Calculated properties

| Formula | Space group | Case | experiment | Method | Remark | Result |
|---|---|---|---|---|---|---|
| InMgAg<sub>2</sub>Sr<sub>12</sub> | Cmmm | - | - | optPBE-vdW | doubtful: it includes the strain energy of another functional's geometry | energy of mixing ΔE<sub>mix</sub> (reference states: Sr<sub>6</sub>AgIn and Sr<sub>6</sub>AgMg, both in space group I4/mmm) -0.698 meV/atom |
| SnTe | Pnma | - | SnTe (NaCl type, Fm-3m): band gap = 0.3 eV | DFT-LDA | doubtful: the gap is so narrow that the bands may be crossed or inverted | calculated minimum vertical band gap 0.513 eV |
| Au<sub>2</sub>SrSiSe<sub>4</sub> | I222 | - | - | DFT (PBEsol) | - | wavenumber of the lowest-lying optical phonon at the Brillouin zone centre (negative if imaginary) 15.36 cm^-1 |
| Pd<sub>3</sub>Pt<sub>2</sub>Y | R-3m | (0001) slab, d<sub>slab</sub> = 21.1 Å | - | vdW-DF3-opt1 | doubtful: it includes the strain energy of another functional's geometry | surface formation energy 1.73 J/m^2 |
| Al<sub>5</sub>Co<sub>4</sub>Ru | - | thin (101)-oriented layer, ~11 Å thick ({510} of the parent cubic lattice), outermost Al replaced by Cu | - | DFT (PBEsol) | - | density of states within about 0.2 eV of the Fermi energy 0.664 states/eV per atom; near-E<sub>F</sub> spin polarization -19.29 %; highest spin magnetic moment among all atomic sites 1.469 μB |
| CaLa2Ir | R3m | Sr substituting for La (site 1 of 2), 1 in 14 | - | vdW-DF3-opt1 | doubtful: it includes the strain energy of another functional's geometry | substitutional energy 0.46 eV |
| VPd | P4/nmm | (100) surface, 4.6 Å film | - | DFT (r2SCAN) | - | surface formation energy 1.95 J/m^2 |
| Mg<sub>3</sub>SSe<sub>2</sub> | Immm | - | - | PET-OMat-S (machine-learned potential) | - | volume per atom 19.9 Å³ per atom |
| Au<sub>2</sub>Ba<sub>4</sub>AsP | P2/m | neutral arsenic-site vacancy, 32 atoms per supercell | - | DFT (r2SCAN) | - | calculated occupied-unoccupied gap 0.000 eV |
| ZnMgO<sub>2</sub> | Pmc2<sub>1</sub> | (010) slab, d<sub>slab</sub> = 11.2 Å | - | WC | doubtful: it includes the strain energy of another functional's geometry | surface formation energy 1.44 J/m^2 |
| LiInSe2 | R-3m | (10-10) surface, 9.0 Å film | - | mBEEF | - | electron work function 5.66 eV |
| Zn4SeSTe2 | I-4 | - | - | hybrid DFT (HSE06) | - | calculated energy gap 2.27 eV |
| SnInMg<sub>14</sub> | P4/mmm | - | - | HSEsol | - | density of states within about 0.4 eV of the Fermi energy 0.359 states/eV per atom |
| SnAg<sub>3</sub> | - | thin (0001)-oriented layer, t ≈ 7 Å, outermost Sn atoms replaced with Pb | - | LDA (VWN) | doubtful | density of states within about 0.2 eV of the Fermi energy 0.417 states/eV per atom |
| Co<sub>3</sub>RbO<sub>6</sub> | C2/m | - | - | DFT (PBEsol) | - | shortest interatomic contact 1.865 Å |
| In<sub>2</sub>PtSc | I4/mmm | (100) slab, d<sub>slab</sub> = 4.5 Å | - | DFT (r2SCAN) | doubtful | density of states within about 0.2 eV of the Fermi energy 0.667 states/eV per atom |